DFT results

crystal & case & theory & remark & Ga 2p XPS binding energy shift vs. the mean over Ga atoms in the defect-free film [eV] \\
\hline
a-In-Ga-O (cation ratio In:Ga = 1:2) & Ga atom (neighbours O at 1.86, 1.92, 2.11 and 2.25 Å; H at 1.53 Å; nearest metal Ga at 2.85 Å; 1.53 Å from the defect) at an O vacancy holding two H (charge 0; as two H on metals; the missing O was bonded to 2 In and 1 Ga; nearest metals Ga at 1.9 Å, Ga at 2.7 Å, In at 2.9 Å, Ga at 3.2 Å and In at 3.3 Å) & LAK ΔSCF on r2SCAN geometries & not checked against measurements; a learned potential made the glass & 0.06 \\